At the r2SCAN level, Ca$_{4}$AlSn$_{3}$ (Pmm2) shows an elastic stiffness C44 of 18.3 GPa, an elastic stiffness C55 of 29.4 GPa and an elastic stiffness C66 of 35.4 GPa.
According to r2SCAN, Ti$_{5}$Al (P-62m) has an elastic stiffness C11 of 208 GPa, an elastic stiffness C12 of 76.2 GPa, an elastic stiffness C13 of 73.5 GPa, an elastic stiffness C33 of 219 GPa and an elastic stiffness C44 of 67.6 GPa.